DFT results

Cr3 Ga1 Li4 O8 [#10] by r2SCAN+U → electron DOS effective mass 10 m0, NC (300 K) 7.9e+20 cm^-3, gap to the next-higher conduction band in the same spin channel 0.00 eV, hole eff. mass 8.3 m0, m*_DOS,h 10 m0, valence-band effective DOS at room temperature 8.1e+20 cm^-3
LiCrP2S7 [C2] by r2SCAN+rVV10 → electron DOS effective mass 9.5 m0, NC (300 K) 7.3e+20 cm^-3, gap to the next-higher conduction band in the same spin channel 0.07 eV, hole eff. mass 4.1 m0, m*_DOS,h 6.1 m0, valence-band effective DOS at room temperature 3.8e+20 cm^-3
Bi2Ti2O7 [Fd-3m] by r2SCAN → electron DOS effective mass 5.3 m0, NC (300 K) 3e+20 cm^-3, gap to the next-higher conduction band 0.00 eV, hole eff. mass 4.0 m0, m*_DOS,h 20 m0, valence-band effective DOS at room temperature 2.3e+21 cm^-3
K2 O4 Si1 Zn1 [#29] by r2SCAN → electron DOS effective mass 0.45 m0, NC (300 K) 7.5e+18 cm^-3, gap to the next-higher conduction band 0.60 eV, hole eff. mass 20 m0, m*_DOS,h 15 m0, valence-band effective DOS at room temperature 1.4e+21 cm^-3
Hf2ON2 [P1] by r2SCAN → electron DOS effective mass 0.67 m0, NC (300 K) 1.4e+19 cm^-3, gap to the next-higher conduction band 0.64 eV, hole eff. mass 1.7 m0, m*_DOS,h 3.0 m0, valence-band effective DOS at room temperature 1.3e+20 cm^-3
O8 P2 Ra1 W1 [#12] by r2SCAN+U → electron DOS effective mass 11 m0, NC (300 K) 9.7e+20 cm^-3, gap to the next-higher conduction band in the same spin channel 0.98 eV, hole eff. mass 9.3 m0, m*_DOS,h 6.9 m0, valence-band effective DOS at room temperature 4.5e+20 cm^-3
Br3 Cl1 K4 [#65] by r2SCAN+rVV10 → electron DOS effective mass 0.40 m0, NC (300 K) 6.3e+18 cm^-3, gap to the next-higher conduction band 1.10 eV, hole eff. mass 4.1 m0, m*_DOS,h 4.5 m0, valence-band effective DOS at room temperature 2.4e+20 cm^-3
Cs4PbNp3O12 [Im-3m] by r2SCAN → electron DOS effective mass 6.7 m0, NC (300 K) 4.4e+20 cm^-3, gap to the next-higher conduction band in the same spin channel 0.00 eV, m*_DOS,h 44 m0, valence-band effective DOS at room temperature 7.2e+21 cm^-3, splitting between the top valence band and the next same-spin band 0.00 eV